Simulation summary

Compound & Case & Method & Remark & Result \\
\hline
the gas-phase dissociation AlH2(SH)⁻ → AlH2⁻ + SH & - & ωB97M-V//ωB97X-D3(BJ) & not checked against measurements & dissociation energy at 0 K 3.39 eV \\
Langmuir–Hinshelwood step W(CH₃)* + H* → W* + CH₄* on Si-terminated tetragonal WSi₂(112) & - & harmonic transition-state theory on optB88-vdW//rev-vdW-DF2 & the same calculation in rev-vdW-DF2 missed its lab check on barriers; probably too high; only an estimate, as no saddle converged & log10 of the forward rate constant in s⁻¹ (200 °C, per site at unit coverages) 0.1; log10 of the forward rate constant in s⁻¹ (300 °C, per site at unit coverages) 2.5; log10 of the forward rate constant in s⁻¹ (400 °C, per site at unit coverages) 4.2; log10 of the backward rate constant in s⁻¹ (300 °C, per site at unit coverages) 9.1 \\
amorphous MoO3 with 4.1 OH per nm² (a model of molybdenum's native oxide) & reaction Ru(chd)(CO)3 → Ru(chd)(CO)2* + CO (Ru(chd)(CO)3 = tricarbonyl(1,3-cyclohexadiene)ruthenium), 1.46 nm² cell, gas at 10 Pa & transition-state theory on HSE06-D3(BJ)//r2SCAN+rVV10 & r2SCAN+rVV10 missed its lab check on sticking probabilities; an electron probably moves on adsorption; from a constrained structure, not a true saddle; its electronic state is in doubt; one patch of a glass that a learned potential made; with estimated vibrations & log10 of the net rate per site in s⁻¹, ignoring competing reactions (150 °C) -4.6; log10 of the net rate per site in s⁻¹, ignoring competing reactions (250 °C) -4.1; log10 of the net rate per site in s⁻¹, ignoring competing reactions (350 °C) -3.7; log10 of the net rate per site in s⁻¹, ignoring competing reactions (450 °C) -3.4 \\
In-Zn-O in the amorphous phase (In:Zn at. ratio 1:5) & Zn atom (bonded to 3 O; to 4 O without the defect; 2.75 Å from the defect) at an O vacancy holding one H (charge -1; as H on metal; the missing O was bonded to 4 Zn; nearest metals Zn at 1.8 Å, Zn at 1.9 Å, Zn at 2.1 Å, Zn at 2.7 Å and Zn at 3.1 Å) & DFT-r2SCAN & such values missed their lab check; a learned potential made the glass; it may ionize in a larger cell; metals trap two of the electrons, and in HSE06 such forms are almost never as stable as charge +1 & quadrupole coupling C_Q of ⁶⁷Zn 53.3 MHz; field-gradient asymmetry η 0.28 \\
(111)-oriented fcc Cu/fcc Rh bimetallic interface & the lowest in energy of 3 small samples, listed from the bottom up, matched at 13:12 surface cells, strained by up to 1.1%, each crystal's close-packed rows turned from the last one's by 16°, with about 50% of the atoms exchanged at random between the two interfacial planes & DFT-r2SCAN & the mixing is imposed, and needn't be stable & net Bader charge per area of the lower Cu 3.1 e/nm²; net Bader charge per area of the upper Rh -3.1 e/nm² \\
the reaction Rh(CF3C(O)CC(CF3)O)(CO)2* → Rh(CO)2* + CF3C(O)CC(CF3)O* on Rh(111) & - & harmonic transition-state theory on r2SCAN+rVV10//rev-vdW-DF2 & the same calculation in rev-vdW-DF2 missed its lab check on barriers; the barrier may be far too high, as the path may not begin at the reactant's lowest pose; the slab's lower magnetic state isn't used & log10 of the forward rate constant in s⁻¹ (200 °C) 5.1; log10 of the forward rate constant in s⁻¹ (300 °C) 6.6; log10 of the forward rate constant in s⁻¹ (400 °C) 7.7; log10 of the backward rate constant in s⁻¹ (300 °C, per site at unit coverages) 7.1 \\
a 2-atom Rh cluster on TiN(111), with a full layer of O in the places of the next N & lowest heaped or upright form & r2SCAN+rVV10 & an idealized termination & shortest Rh-Rh distance within the cluster 2.34 Å; shortest distance to a surface O atom 2.26 Å; net Bader charge on the cluster 0.69 e; net Hirshfeld spin moment on the cluster 4.6 μB; adhesion energy against the free cluster frozen in this shape (positive if bound) 1.71 eV \\
non-crystalline In–Ga–Zn oxide with [In]:[Ga]:[Zn] = 2:1:1 & O atom (bonded to 2 In and 1 Zn; 2.77 Å from the defect) at an O vacancy holding one H (charge +1; as H on metal; the missing O was bonded to 2 In and 1 Ga; nearest metals In at 2.1 Å, In at 2.4 Å, Zn at 2.6 Å, Ga at 2.7 Å and Zn at 3.1 Å) & HSE06 on r2SCAN geometries & such values missed their lab check; a learned potential made the glass & quadrupole coupling C_Q of ¹⁷O 4.95 MHz \\
reaction IrCp(CO)2(g) + 1/6 (CH3)3CNH2(g) → Ir(s) + CpH(g) + 1/6 CH3CCH(g) + 1/6 HCN(g) + 2 CO(g) & - & optB88-vdW//rev-vdW-DF2 & this method missed its lab check, putting depositions too far uphill & electronic reaction energy 1.99 eV; reaction free energy with each gas at 1 bar (200 °C) 0.28 eV; reaction free energy with each gas at 1 bar (300 °C) -0.04 eV; reaction free energy with each gas at 1 bar (400 °C) -0.35 eV \\
F⁻-induced Si–N bond scission in Si(NH₂)F₂-N(SiH₃)₂ (a cluster representing silicon nitride) in water & 3 further explicit waters, etchant at 1 mol/L, associative path & PBE0-D3(BJ)/SMD//B3LYP-D4 & this method missed its lab check; probably overstates the barrier, as another protonated group would leave first; ωB97M-V's Si-N barriers are far below those from measured etch rates & Gibbs energy barrier at 25 °C (largest rise from the reactants or any minimum reached first) 64.9 kJ/mol; log10 of the Eyring rate per bond in s⁻¹ (25 °C, 1 mol/L of etchant) 1.4 \\
reaction of Si(OH)₃(NHSi(OH)₃) with H₂O in water to yield Si(OH)₃(NH₂) and Si(OH)₄ & undissociated molecules at 1 mol/L in pure water, no explicit solvent & LC-ωPBE-D3(BJ)/SMD//B3LYP-D4 & checked against only a few measurements & Gibbs energy of reaction at 25 °C -37.7 kJ/mol \\
Σ75 (7-51)[11-2] symmetric tilt grain boundary in fcc Al & - & DFT-r2SCAN & this method missed its lab check & grain boundary energy 0.559 J/m²; excess volume per area 0.31 Å \\
aminated monoclinic HfO₂(001) with bridging NH₂ and OH densities of 3.8 and 3.8 nm⁻² & etch step *Hf + *NH2 + HF(g) + NH3(g) → *Hf-F + NH3(g) + NH3(g) (HF turning NH2 into NH3, with NH3 as the proton's relay), 1.06 nm² cell & r2SCAN+rVV10 & the surface is metastable, as it has a lower form & N-Hf distance at the transition state (a bond that the reaction breaks, longer of two) 2.50 Å; lower bound on the transition state's imaginary frequency 191 cm-1 \\
O1 Zn1 & substitutional Mo impurity at the Zn site, charge +4, no free-carrier scattering, 1e20 defects/cm³, 300 K, relaxation-time approximation & r2SCAN + T-matrix and Boltzmann transport & this method missed its lab check on dopants that give free carriers; the defect's scattering is probably a little low; the change in the bonds probably reaches beyond the atoms calculated; rough, as a distortion around the defect is nearly unstable & phonon frequency (below which 50% of the heat is carried) 1.9 THz; phonon mean free path (below which 50% of the heat is carried) 19 nm \\
vapor-phase elimination of atomic O from NbO₂(OH) to give NbO(OH) & - & CCSD(T)//ωB97X-D3(BJ) & not checked against measurements; some of this molecule's thresholds have a large triples correction & bond dissociation energy at 0 K 6.89 eV \\
SiH3(NMe2) adsorbed on amorphous SiO2 with 4.1 OH per nm² & coverage 0.69 per nm², intact & RPA+rSE@PBEsol//r2SCAN+rVV10 & not checked against measurements; one small patch, and a learned potential made the glass; the surface is metastable, as it has a lower form & adsorption energy (negative if bound) -0.81 eV \\